With r2SCAN meta-GGA, we obtain for an iodine dopant on a selenium site (I_Se) (site 1 of 3) in ZnCd7S5Se3 (space group P3m1) (1 in every 9 substituted) a substitution energy of 1.37 eV.

Calculations on Li substituting for Zn in Hg3ZnSTe3 (space group R3m) (1 in 4) with PET-OMat-S (machine-learned potential) yield a substitution energy of -0.61 eV.

With mBEEF, we obtain for Sb substituting for P in H6PNO4 (space group I-42d) (1 in 4) a substitution energy of 4.95 eV.

With DFT (PBEsol), we obtain for an aluminum dopant on a platinum site (Al_Pt) (site 3 of 4) in AuPt9Fe2 (space group P4/mmm) (1 in every 36 substituted) a substitution energy of -1.87 eV.